First-principles data

amorphous ternary oxide containing indium and gallium in a mole ratio of 1 to 2, Ga atom (neighbours O at 1.85, 1.85, 1.87 and 1.90 Å; nearest metal In at 2.97 Å; 3.08 Å from the defect) at an O vacancy holding one H (charge 0; as H on metal; the missing O was bonded to 3 Ga; nearest metals Ga at 1.6 Å, Ga at 2.2 Å, Ga at 2.6 Å, Ga at 2.8 Å and Ga at 3.1 Å); HSE06 on r²SCAN geometries (remark: a learned potential made the glass; this form is never the stable one in HSE06); s-channel spin population in the atom's projector augmented-wave sphere: 0.001 electrons; atomic p spin population (PAW sphere): 0.001 electrons; d-orbital spin population in the atom's PAW sphere: 0.000 electrons